| Formula | Method | Remark | Result |
|---|---|---|---|
| potassium niobate (010)/bismuth oxytelluride (103) junction | r2SCAN+rVV10 with HSE06 band edges | - | Ev(KNbO3) - Ev(Bi2O2Te) -2.63 eV; Ec(KNbO3) - Ec(Bi2O2Te) 0.456 eV |
| silica(001) (P41212)/monoclinic HZO(001) [ferroelectric hafnia (100)] junction | r2SCAN+rVV10 with HSE06 band edges | - | Ev(SiO2) - Ev(HfZrO4) -0.889 eV; Ec(SiO2) - Ec(HfZrO4) 0.947 eV |
| potassium bismuthide (0001)/indium phosphide (110) junction | r2SCAN+rVV10 with HSE06 band edges | - | Ev(K3Bi) - Ev(InP) 1.43 eV; Ec(K3Bi) - Ec(InP) 0.220 eV |
| K3OI(100)/rhombohedral alumina(11-23) junction | r2SCAN+rVV10 with HSE06 band edges | - | Ev(K3OI) - Ev(Al2O3) 1.85 eV; Ec(K3OI) - Ec(Al2O3) -3.99 eV |
| lanthanum oxyfluoride (101)/barium zinc oxysulfide (011) junction, lattice match 2 | r2SCAN+rVV10 with HSE06 band edges | - | Ev(LaOF) - Ev(BaZnOS) -2.44 eV; Ec(LaOF) - Ec(BaZnOS) 0.578 eV |
| Pnnm Bi2O2S(110) on R-3m KLaS2(0001) | r2SCAN+rVV10 with HSE06 band edges | - | Ev(Bi2O2S) - Ev(KLaS2) -0.127 eV; Ec(Bi2O2S) - Ec(KLaS2) -2.24 eV |
| silica(100) (I-42d)/thulium nitride (100) junction, lattice match 2 | r2SCAN+rVV10 with HSE06 band edges | 4f levels left out | Ev(SiO2) - Ev(TmN) -3.53 eV; Ec(SiO2) - Ec(TmN) 3.36 eV |
| cubic cadmium sulfide (100)/Ba4Sb2O(001) junction | r2SCAN+rVV10 with HSE06 band edges | - | Ev(CdS) - Ev(Ba4Sb2O) -2.09 eV; Ec(CdS) - Ec(Ba4Sb2O) -0.933 eV |
| Cu2CdSiS4(010)/sodium iodide (110) junction, lattice match 3 | r2SCAN+rVV10 with HSE06 band edges | - | Ev(Cu2CdSiS4) - Ev(NaI) 0.819 eV; Ec(Cu2CdSiS4) - Ec(NaI) -1.29 eV |
| Immm K2PtS2(001) on Fm-3m NaF(100) | r2SCAN+rVV10 with HSE06 band edges | - | Ev(K2PtS2) - Ev(NaF) 4.94 eV; Ec(K2PtS2) - Ec(NaF) -1.49 eV |
| hexagonal copper aluminum oxide (10-10)/silicon(110) junction | r2SCAN+rVV10 with HSE06 band edges | - | Ev(CuAlO2) - Ev(Si) -1.33 eV; Ec(CuAlO2) - Ec(Si) 1.06 eV |
| lanthanum scandate (100)/CuBSe2(101) junction | r2SCAN+rVV10 with HSE06 band edges | - | Ev(LaScO3) - Ev(CuBSe2) -2.63 eV; Ec(LaScO3) - Ec(CuBSe2) 0.866 eV |
| calcium pyrotantalate (110)/rhombohedral lanthanum aluminate (11-20) junction | r2SCAN+rVV10 with HSE06 band edges | - | Ev(Ca2Ta2O7) - Ev(LaAlO3) 1.46 eV; Ec(Ca2Ta2O7) - Ec(LaAlO3) -0.0700 eV |
| zinc gallate (100)/Cu2ZnSiTe4(001) junction | r2SCAN+rVV10 with HSE06 band edges | - | Ev(ZnGa2O4) - Ev(Cu2ZnSiTe4) -3.22 eV; Ec(ZnGa2O4) - Ec(Cu2ZnSiTe4) 0.318 eV |
| silicon carbide (100) (F-43m)/silver hexafluoroantimonate (100) junction | r2SCAN+rVV10 with HSE06 band edges | - | Ev(SiC) - Ev(AgSbF6) 2.55 eV; Ec(SiC) - Ec(AgSbF6) 1.44 eV |
| P63/mmc SrIn2P2(0001) on P63mc MgTe(11-20) | r2SCAN+rVV10 with HSE06 band edges | - | Ev(SrIn2P2) - Ev(MgTe) 1.61 eV; Ec(SrIn2P2) - Ec(MgTe) -0.497 eV |
| strontium metaniobate (010)/copper indium sulfide (110) junction | r2SCAN+rVV10 with HSE06 band edges | - | Ev(SrNb2O6) - Ev(CuInS2) -3.17 eV; Ec(SrNb2O6) - Ec(CuInS2) 0.148 eV |
| lutetium niobate (010)/sodium azide (01-12) junction | r2SCAN+rVV10 with HSE06 band edges | - | Ev(LuNbO4) - Ev(NaN3) -1.29 eV; Ec(LuNbO4) - Ec(NaN3) -1.32 eV |
| LaCuO2(01-12)/thallium iodide (111) junction | r2SCAN+rVV10 with HSE06 band edges | - | Ev(LaCuO2) - Ev(TlI) -0.514 eV; Ec(LaCuO2) - Ec(TlI) 1.05 eV |
| F-43m ScNiSb(110) on Pm-3m CsBr(110) | r2SCAN+rVV10 with HSE06 band edges | - | Ev(ScNiSb) - Ev(CsBr) 3.98 eV; Ec(ScNiSb) - Ec(CsBr) -1.23 eV |
| lithium oxide (111)/barium orthovanadate (01-15) junction, lattice match 2 | r2SCAN+rVV10 with HSE06 band edges | - | Ev(Li2O) - Ev(Ba3V2O8) 1.89 eV; Ec(Li2O) - Ec(Ba3V2O8) 3.21 eV |
| trigonal silicon nitride (10-10)/cadmium diphosphide (100) junction | r2SCAN+rVV10 with HSE06 band edges | - | Ev(Si3N4) - Ev(CdP2) -0.934 eV; Ec(Si3N4) - Ec(CdP2) 3.09 eV |
| ScPdSb(100)/titanium dioxide (100) (P42/mnm) junction, lattice match 2 | r2SCAN+rVV10 with HSE06 band edges | - | Ev(ScPdSb) - Ev(TiO2) 3.31 eV; Ec(ScPdSb) - Ec(TiO2) 0.333 eV |
| bismuth telluride (0001)/hexagonal molybdenum disulfide (0001) junction | r2SCAN+rVV10 with HSE06 band edges | - | Ev(Bi2Te3) - Ev(MoS2) 0.351 eV; Ec(Bi2Te3) - Ec(MoS2) -0.833 eV |
| AlInP2(001) [zincblende (100)]/calcium telluride (100) junction | r2SCAN+rVV10 with HSE06 band edges | - | Ev(AlInP2) - Ev(CaTe) -0.0315 eV; Ec(AlInP2) - Ec(CaTe) 0.131 eV |
| ruthenium diphosphide (010)/cubic zirconia(110) junction | r2SCAN+rVV10 with HSE06 band edges | - | Ev(RuP2) - Ev(ZrO2) 2.73 eV; Ec(RuP2) - Ec(ZrO2) -1.22 eV |
| F-43m InP(111)A on P63/mmc Na3As(0001), fit 2 | r2SCAN+rVV10 with HSE06 band edges | - | Ev(InP) - Ev(Na3As) 0.0199 eV; Ec(InP) - Ec(Na3As) 0.685 eV |
| tin disulfide (0001)/KHgF3(100) junction | r2SCAN+rVV10 with HSE06 band edges | - | Ev(SnS2) - Ev(KHgF3) -1.28 eV; Ec(SnS2) - Ec(KHgF3) -1.17 eV |
| zinc diselenide (110)/hafnium silicate (101) junction | r2SCAN+rVV10 with HSE06 band edges | - | Ev(ZnSe2) - Ev(HfSiO4) 1.42 eV; Ec(ZnSe2) - Ec(HfSiO4) -4.21 eV |
| terbium nitride (100)/rhombohedral alumina(01-12) junction | r2SCAN+rVV10 with HSE06 band edges | 4f levels left out | Ev(TbN) - Ev(Al2O3) 3.05 eV; Ec(TbN) - Ec(Al2O3) -4.42 eV |
| P-3m1 Ba5Nb4O15(0001) on P63mc ZnO(11-20) | r2SCAN+rVV10 with HSE06 band edges | - | Ev(Ba5Nb4O15) - Ev(ZnO) -0.639 eV; Ec(Ba5Nb4O15) - Ec(ZnO) 0.940 eV |
| SrN2O6(111)/cuprous oxide (111) junction, lattice match 2 | r2SCAN+rVV10 with HSE06 band edges | - | Ev(SrN2O6) - Ev(Cu2O) -4.24 eV; Ec(SrN2O6) - Ec(Cu2O) -0.414 eV |